When Al$_2$LuLaO$_6$ in I-42m is calculated with r2SCAN+rVV10, the mean electron mass is 0.69 m_e.
When NbHfSiGe in Pmm2 is calculated with DFT-PBE, the energy of formation is -0.37 eV/atom.